PET-OMat-S (machine-learned potential) predicts that cubic Sn4AgAu (Fd-3m) has a ΔH_f of -0.05 eV per atom. r2SCAN+D3(BJ) gives monoclinic Mo3TiSe6Te2 (Cm) a ΔH_f of -0.69 eV per atom. GGA-PBEsol predicts that LiMnAs (P4/nmm) (remark: not the ground state) has a ΔH_f of -0.29 eV per atom. TM gives trigonal Ga3Ba3Si2SbO14 (P321) (remark: doubtful: it includes the strain energy of another functional's geometry) a ΔH_f of -2.58 eV per atom. AM05 predicts that trigonal W3CrC2N2 (P3m1) (remark: doubtful: it includes the strain energy of another functional's geometry) has a ΔH_f of -0.36 eV per atom. r²SCAN predicts that rhombohedral CoFe3AlZr (R3m) (remark: not the ground state; doubtful: it includes the strain energy of another functional's geometry) has a ΔH_f of -0.13 eV per atom. GGA-PBEsol predicts that cubic PdPtFe6 (Fm-3m) has a ΔH_f of 0.01 eV per atom. HSE gives Nb4W5Ta (P4/mmm) (remark: doubtful: it includes the strain energy of another functional's geometry) a ΔH_f of -0.06 eV per atom. LAK gives rhombohedral AlGaIn2As4 (R3m) (remark: doubtful: it includes the strain energy of another functional's geometry) a ΔH_f of -0.45 eV per atom. revTPSS predicts that BaAl2HfO6 (R-3) has a ΔH_f of -3.14 eV per atom. r²SCAN gives Sc3RuIr2Al3 (P-62m) a ΔH_f of -0.89 eV per atom. r²SCAN gives tetragonal Y3AgAs2Te2 (P-4m2) a ΔH_f of -1.12 eV per atom. rMS-RPBEl gives Mo3VSe4Te4 (Pm) (remark: doubtful: it includes the strain energy of another functional's geometry) a ΔH_f of -0.42 eV per atom. SevenNet-0 (machine-learned potential) gives orthorhombic KCNSe (Pbcm) a ΔH_f of -0.38 eV per atom. LDA predicts that rhombohedral YMg2PO6 (R3) has a ΔH_f of -3.04 eV per atom. vdW-DF3-opt2 predicts that tetragonal SnCdLi2S4 (I-42m) has a ΔH_f of -0.97 eV per atom. GGA-PBEsol predicts that Ti4PtGa (I422) has a ΔH_f of -0.46 eV per atom. MACE-MPA-0 (machine-learned potential) gives CaZn (Pnma) a ΔH_f of -0.26 eV per atom. LAK gives MoTlF6 (Fm-3m) (remark: doubtful: it includes the strain energy of another functional's geometry) a ΔH_f of -2.63 eV per atom. GGA-PBEsol predicts that monoclinic KRbS5 (Cm) has a ΔH_f of -0.61 eV per atom. MACE-MPA-0+D3(BJ) (machine-learned potential) gives tetragonal BaAs2Nb2O9 (I4/mmm) a ΔH_f of -2.22 eV per atom. PET-OMAD-S (machine-learned potential) predicts that MgZrPd2 (P63/mmc) has a ΔH_f of -0.67 eV per atom. r²SCAN gives tetragonal AlMnSi (P4/nmm) (remark: doubtful: it includes the strain energy of another functional's geometry) a ΔH_f of -0.27 eV per atom. MACE-MPA-0 (machine-learned potential) predicts that cubic Zn2Pu (Fd-3m) has a ΔH_f of -0.24 eV per atom. LDA gives hexagonal GaZnTi (P6_3/mmc) a ΔH_f of -0.40 eV per atom. OFR2 gives chalcopyrite LiInS2 (I-42d) (remark: doubtful: it includes the strain energy of another functional's geometry) a ΔH_f of -1.05 eV per atom. LDA predicts that trigonal Fe2Si (P-3m1) (spin-polarized, FM) has a ΔH_f of -0.53 eV per atom. Measurements on Fe2Si (phase not stated) find a formation enthalpy of -77.9 kJ/mol. r2SCAN+D3(BJ) predicts that monoclinic Mo3S3SeTe2 (Cm) has a ΔH_f of -0.73 eV per atom. revTPSS predicts that orthorhombic SnAlLiSc (Pmmm) (remark: doubtful: it includes the strain energy of another functional's geometry) has a ΔH_f of -0.49 eV per atom. PET-OMat-S (machine-learned potential) gives tetragonal ZnAuRhNb (I-4m2) a ΔH_f of -0.25 eV per atom. WC gives orthorhombic NiCo3Ti2Si4 (C222) (remark: doubtful: it includes the strain energy of another functional's geometry) a ΔH_f of -0.67 eV per atom. MS1 gives hexagonal Ni2Ge (P-62m) (remark: doubtful: it includes the strain energy of another functional's geometry) a ΔH_f of -0.33 eV per atom. When Ni2Ge (Pnma) is measured, the formation enthalpy is -26.3 kcal/mol (298 K).